PBE predicts that m-lithium zirconium oxide has a bulk modulus of 99 GPa.

r2SCAN gives NaBiCd2F8 (I4/mmm, No. 139) a volume of 13.5 Å³ per atom.

r2SCAN predicts that CaPd3Al2 (P6/mmm, No. 191) has a magnetic moment of 0.00 μB per atom.

r2SCAN+U gives LiV2O4 (Imma, No. 74) a density of 4.01 g/cm³ and an energy above competing phases of 23 meV/atom.